Calculated properties

Formula	Symmetry	Theory	Remark	Result
UHf4N6	Cmcm	r2SCAN	-	middle principal plasma frequency normalised by the highest 0.57; solar absorptance of a flat surface 57 %; visible light transmittance of a film 10 nm thick 73 %; −Re(ε)/Im(ε) at a wavelength of 633 nm 0.23; R(633 nm) 36 %; reflectance contrast between polarisations at 633 nm 28 points
Ca5Al2Bi6	No. 55	r2SCAN	-	middle principal plasma frequency normalised by the highest 0.84; solar absorptance of a flat surface 62 %; visible light transmittance of a film 200 nm thick 0.00 %; −Re(ε)/Im(ε) at a wavelength of 555 nm 0.00; R(555 nm) 40 %; reflectance contrast between polarisations at 555 nm 5 points
Ti2NbSn	No. 225	r2SCAN	-	middle principal plasma frequency normalised by the highest 1; solar absorptance of a flat surface 44 %; visible light transmittance of a film 10 nm thick 19 %; −Re(ε)/Im(ε) at a wavelength of 633 nm 0.00; R(633 nm) 55 %; reflectance contrast between polarisations at 633 nm 0 points
ScRhGe	No. 62	r2SCAN	-	middle principal plasma frequency normalised by the highest 0.88; solar absorptance of a flat surface 49 %; visible light transmittance of a film 10 nm thick 24 %; −Re(ε)/Im(ε) at a wavelength of 633 nm 0.00; R(633 nm) 45 %; reflectance contrast between polarisations at 633 nm 4 points
MgZr2Cu	No. 99	r2SCAN	-	middle principal plasma frequency normalised by the highest 1; solar absorptance of a flat surface 38 %; visible light transmittance of a film 200 nm thick 0.00 %; −Re(ε)/Im(ε) at a wavelength of 555 nm 0.36; R(555 nm) 61 %; reflectance contrast between polarisations at 555 nm 15 points
SrNiSn2	Cmcm	r2SCAN	-	middle principal plasma frequency normalised by the highest 0.90; solar absorptance of a flat surface 47 %; visible light transmittance of a film 200 nm thick 0.00 %; −Re(ε)/Im(ε) at a wavelength of 555 nm 0.00; R(555 nm) 41 %; reflectance contrast between polarisations at 555 nm 7 points
Ba3Ge2N2	No. 11	r²SCAN+rVV10	-	middle principal plasma frequency normalised by the highest 0.19; solar absorptance of a flat surface 69 %; visible light transmittance of a film 10 nm thick 47 %; −Re(ε)/Im(ε) at a wavelength of 633 nm 0.00; R(633 nm) 33 %; reflectance contrast between polarisations at 633 nm 12 points
Y5Si3C	No. 193	r2SCAN	-	middle principal plasma frequency normalised by the highest 0.39; solar absorptance of a flat surface 53 %; visible light transmittance of a film 200 nm thick 0.00 %; −Re(ε)/Im(ε) at a wavelength of 555 nm 0.00; R(555 nm) 47 %; reflectance contrast between polarisations at 555 nm 8 points
Zr3S	No. 86	r2SCAN	-	middle principal plasma frequency normalised by the highest 0.98; solar absorptance of a flat surface 39 %; visible light transmittance of a film 10 nm thick 19 %; −Re(ε)/Im(ε) at a wavelength of 633 nm 0.04; R(633 nm) 58 %; reflectance contrast between polarisations at 633 nm 4 points
Fe3Co4Si	I4/mmm	r2SCAN	-	middle principal plasma frequency normalised by the highest 1; solar absorptance of a flat surface 41 %; visible light transmittance of a film 200 nm thick 0.00 %; −Re(ε)/Im(ε) at a wavelength of 555 nm 0.00; R(555 nm) 52 %; reflectance contrast between polarisations at 555 nm 3 points
NbReSi	No. 46	r2SCAN	-	middle principal plasma frequency normalised by the highest 0.90; solar absorptance of a flat surface 45 %; visible light transmittance of a film 10 nm thick 13 %; −Re(ε)/Im(ε) at a wavelength of 633 nm 0.00; R(633 nm) 55 %; reflectance contrast between polarisations at 633 nm 5 points
HoMn2Ge2	No. 139	r2SCAN	-	middle principal plasma frequency normalised by the highest 0.82; solar absorptance of a flat surface 53 %; visible light transmittance of a film 200 nm thick 0.00 %; −Re(ε)/Im(ε) at a wavelength of 555 nm 0.00; R(555 nm) 46 %; reflectance contrast between polarisations at 555 nm 3 points
lithium nickel oxide	No. 12	r2SCAN	only rough, in a semimetal	middle principal plasma frequency normalised by the highest 0.84
Ta5W11	No. 6	r2SCAN	-	middle principal plasma frequency normalised by the highest 0.99; solar absorptance of a flat surface 37 %; visible light transmittance of a film 10 nm thick 20 %; −Re(ε)/Im(ε) at a wavelength of 633 nm 0.11; R(633 nm) 59 %; reflectance contrast between polarisations at 633 nm 1 points
CaZnBi2	No. 129	r2SCAN	-	middle principal plasma frequency normalised by the highest 1; solar absorptance of a flat surface 45 %; visible light transmittance of a film 200 nm thick 0.00 %; −Re(ε)/Im(ε) at a wavelength of 555 nm 0.00; R(555 nm) 50 %; reflectance contrast between polarisations at 555 nm 5 points
Cu3Au-type MnPt3	-	r2SCAN	-	middle principal plasma frequency normalised by the highest 1; solar absorptance of a flat surface 35 %; visible light transmittance of a film 10 nm thick 19 %; −Re(ε)/Im(ε) at a wavelength of 633 nm 0.17; R(633 nm) 58 %; reflectance contrast between polarisations at 633 nm 0 points
NbMo5	No. 65	r2SCAN	-	middle principal plasma frequency normalised by the highest 0.97; solar absorptance of a flat surface 33 %; visible light transmittance of a film 200 nm thick 0.00 %; −Re(ε)/Im(ε) at a wavelength of 555 nm 0.00; R(555 nm) 59 %; reflectance contrast between polarisations at 555 nm 1 points
BaAgIn2Sn	I4mm	r2SCAN	-	middle principal plasma frequency normalised by the highest 1; solar absorptance of a flat surface 41 %; visible light transmittance of a film 10 nm thick 19 %; −Re(ε)/Im(ε) at a wavelength of 633 nm 0.18; R(633 nm) 62 %; reflectance contrast between polarisations at 633 nm 9 points
CuAsTe	Pnma	r2SCAN	-	middle principal plasma frequency normalised by the highest 0.93; solar absorptance of a flat surface 59 %; visible light transmittance of a film 200 nm thick 0.00 %; −Re(ε)/Im(ε) at a wavelength of 555 nm 0.00; R(555 nm) 40 %; reflectance contrast between polarisations at 555 nm 2 points
Sc2O	No. 166	r²SCAN+rVV10	-	middle principal plasma frequency normalised by the highest 1; solar absorptance of a flat surface 43 %; visible light transmittance of a film 10 nm thick 34 %; −Re(ε)/Im(ε) at a wavelength of 1064 nm 0.35; R(1064 nm) 66 %; reflectance contrast between polarisations at 1064 nm 25 points
Y3Al	No. 194	r2SCAN	-	middle principal plasma frequency normalised by the highest 1; solar absorptance of a flat surface 45 %; visible light transmittance of a film 200 nm thick 0.00 %; −Re(ε)/Im(ε) at a wavelength of 555 nm 0.08; R(555 nm) 51 %; reflectance contrast between polarisations at 555 nm 1 points
MnPdGe	No. 189	r2SCAN	-	middle principal plasma frequency normalised by the highest 0.79; solar absorptance of a flat surface 44 %; visible light transmittance of a film 10 nm thick 26 %; −Re(ε)/Im(ε) at a wavelength of 633 nm 0.03; R(633 nm) 54 %; reflectance contrast between polarisations at 633 nm 5 points
Ba3CuZn3	Imm2	r2SCAN	-	middle principal plasma frequency normalised by the highest 0.91; solar absorptance of a flat surface 34 %; visible light transmittance of a film 200 nm thick 0.00 %; −Re(ε)/Im(ε) at a wavelength of 555 nm 1.14; R(555 nm) 67 %; reflectance contrast between polarisations at 555 nm 14 points
PrIrSb	Pnma	r2SCAN	-	middle principal plasma frequency normalised by the highest 0.62; solar absorptance of a flat surface 51 %; visible light transmittance of a film 200 nm thick 0.00 %; −Re(ε)/Im(ε) at a wavelength of 555 nm 0.00; R(555 nm) 39 %; reflectance contrast between polarisations at 555 nm 6 points
NiRhGe	Pnma	r²SCAN+rVV10	-	middle principal plasma frequency normalised by the highest 0.85; solar absorptance of a flat surface 46 %; visible light transmittance of a film 10 nm thick 26 %; −Re(ε)/Im(ε) at a wavelength of 633 nm 0.00; R(633 nm) 53 %; reflectance contrast between polarisations at 633 nm 1 points
Ti2Cr3Si	No. 194	r2SCAN	-	middle principal plasma frequency normalised by the highest 1; solar absorptance of a flat surface 37 %; visible light transmittance of a film 200 nm thick 0.00 %; −Re(ε)/Im(ε) at a wavelength of 555 nm 0.13; R(555 nm) 63 %; reflectance contrast between polarisations at 555 nm 0 points
YScSe2	No. 160	r2SCAN	-	middle principal plasma frequency normalised by the highest 1; solar absorptance of a flat surface 49 %; visible light transmittance of a film 10 nm thick 68 %; −Re(ε)/Im(ε) at a wavelength of 633 nm 0.73; R(633 nm) 51 %; reflectance contrast between polarisations at 633 nm 18 points